First-principles data

1. BaNH (space group No. 107): r2SCAN+rVV10 theoretical density 4.92 g/cm^3, energy relative to competing phases -82 meV atom⁻¹, atomization energy per atom 3.91 eV/atom
2. SrPtGe (space group No. 198): r2SCAN net magnetization 0.00 μ_B/atom
3. Mg$_2$IrSn$_2$ (space group No. 141): r2SCAN volume 20.9 Å³ per atom
4. PtHfSe$_2$S$_2$ (space group No. 166): r2SCAN+D4 theoretical density 7.21 g/cm^3, energy relative to competing phases 6 meV atom⁻¹